| compound | symmetry | system | theory | remark | electron affinity (EA) [eV] | measured |
|---|---|---|---|---|---|---|
| (110) Ag2 Cd1 Se2 Si1 Te2 surface | Fmm2 | slab thickness = 9.1 Å | r2SCAN meta-GGA | - | 4.22 | - |
| YScInN3 | P4/nmm | (100) surface, 6.6 Å film | r2SCAN meta-GGA | - | 2.98 | - |
| (112̄0) Al4 As1 P2 Sb1 surface | P3m1 | slab thickness = 6.0 Å | BEEF-vdW | - | 4.62 | - |
| Mo1 S1 Te1 | Imm2 | nanosheet, 1-layer slab | rev-vdW-DF2 | - | 4.20 | - |
| (110) Cd1 F2 surface | P4₂/mnm | slab thickness = 10.8 Å | WC | - | 5.47 | Cd1 F2 (fluorite, Fm-3m): electron affinity 4 eV (single crystal, photoemission yield) |
| (010) Mg2 O4 Si1 surface | Fddd | slab thickness = 9.3 Å | GGA-PBEsol | - | 3.61 | - |
| (100) Cs2 Sn1 Te4 Zn1 surface | I4̄2m | slab thickness = 18.0 Å | GGA-PBEsol | - | 4.09 | - |
| (100) Cd1 O3 V1 surface | Pnma | slab thickness = 7.1 Å | BEEF-vdW | - | 3.76 | - |
| Cd1 K2 Si1 Te4 | - | (100) slab, ~13 Å thick, indexed on the ordered crystal's axes, outermost Te replaced by S | HSE12s | - | 3.25 | - |
| (101) O4 Si1 Zn2 surface | I4̄2m | slab thickness = 8.1 Å | GGA-PBEsol | - | 4.33 | - |
| As1 Se2 | C2/m | nanosheet, 2-layer-thick film | rVV10 | doubtful | 4.38 | - |
| (001) Cl1 O3 Pb1 V1 surface | Pnma | slab thickness = 3.6 Å | GGA-PBEsol | - | 4.88 | - |
| (010) Ca2 Sr1 Te3 surface | Immm | slab thickness = 12.8 Å | GGA-PBEsol | - | 2.99 | - |
| Mg3S2Se | Immm | (100) surface, 9.3 Å film | HSE12s | - | 3.40 | - |
| Ca2AsI | R-3m | (11-20) surface, 10.8 Å film | AM05 | - | 2.09 | - |
| Sc2InN3 | Cmcm | (001) surface, 6.8 Å film | TASK | - | 1.44 | - |
| (001) O4 Ta1 Ti1 surface | P2/c | slab thickness = 7.5 Å | HSE06 hybrid DFT | doubtful | 3.55 | - |
| Li2ZrO3 | Cmmm | (010) surface, 14.2 Å film | HSE06 hybrid DFT | - | 1.70 | - |
| In8 S3 Se3 Te2 | - | point defect Se(In)× (site 7 of 8) in a sheet, 32-atom supercell | GGA-PBEsol | doubtful: the cell, or its vacuum, may be too small for this result | 4.73 | - |
| Bi2Sb2S3Te3 | Pm | sheet, 1 layer | r2SCAN+D3(BJ) | - | 4.51 | - |
| (010) Ag1 Ba1 Bi1 Se3 surface | P2₁/m | slab thickness = 6.4 Å | HISS | - | 3.41 | - |
| PbCdOCl2 | P21/c | (001) surface, 8.9 Å film | HSEsol | - | 3.87 | - |
| Pt3 S2 Se6 V1 | - | nanosheet | r2SCAN+rVV10 | - | 5.09 | - |
| Cu2ZrS3 | C2/m | (001) surface, 19.2 Å film | r2SCAN+rVV10 | - | 4.27 | - |
| (110) Cs1 Li1 O4 Se1 surface | F4̄3m | slab thickness = 14.4 Å | DFT-LDA | - | 3.11 | - |
| O3-NiO₂ | - | nanosheet, 3-layer-thick film | HSE06+D3 | - | 6.84 | - |
| MgPbS2 | R-3m | (11-20) surface, 5.8 Å film | DFT-LDA | - | 4.31 | - |
| Sr2HfTe4 | Pbam | (010) surface, 19.7 Å film | N12-SX | - | 3.22 | - |
| MgCN2 | R-3m | (10-10) surface, 7.5 Å film | HSE06 hybrid DFT | - | 3.55 | - |
| (010) Cd3 Se3 Te1 Zn1 surface | Cm | slab thickness = 10.7 Å | HSE06 hybrid DFT | - | 3.87 | - |
| (100) Cd2 Se1 Te1 surface | P4/nmm | slab thickness = 8.3 Å | r2SCAN meta-GGA | - | 3.75 | - |
| (010) Hf1 O3 Pb1 surface | P2₁/m | slab thickness = 6.9 Å | TASK | - | 1.16 | - |